Computed values

MEAM (force field) predicts that L10 NiPt in P4/mmm (remark: doubtful: the cell and its end members may not have kept one structure) has a mixing energy relative to Pt and Ni in the Fm-3m structure of -156.2 meV atom⁻¹.